First-principles data

revPBE run on GaVC2 (P63mc) finished: computed lowest direct bandgap = 0.784 eV